Calculated properties

Crystal & Functional & Shortest bond from adsorbate P to surface Cu [Å] & Longest P-H bond length within the adsorbate [Å] \\
\hline
PH3 adsorbed on Al/Cu-terminated θ-CuAl2(101) & rev-vdW-DF2 & 2.27 & 1.43 \\